First-principles data

Ta3Ru2W in P4/mmm / r2SCAN / formation energy: -0.3 eV per atom
Ga2CuIr in P4/mmm, no. 123 / PET-OMAD-S (machine-learned potential) (remark: without LO-TO splitting) / highest zone-center phonon frequency: 233 cm⁻¹